DFT results

Boltzmann equation in r2SCAN run on lithium borocarbide (P6_3/mmc) finished: proportion of κ_L due to wave-like phonon tunnelling at 300 K (Boltzmann equation, r2SCAN) = 0.00 %, ratio of largest to smallest principal lattice thermal conductivity at 300 K from the phonon Boltzmann equation at the r²SCAN level = 4.77, worst-direction phonon thermal conductivity k_ph at 300 K (Boltzmann transport, r2SCAN) = 27.11 W/m-K, mean relative phonon linewidth at 300 K (r2SCAN) = 0.7 %, Tr(κ_L)/3 (r2SCAN, T = 300 K) = 95.3 W/m-K
r²SCAN run on YRh2Si (P6_3/mmc) finished: bandwidth of hyperbolic dispersion = 0.00 eV, chroma = 4, perceptual lightness L* = 81.3, colour coordinate a* = 0.00, colour coordinate b* = 4, smallest principal value of ħω_p = 1.82 eV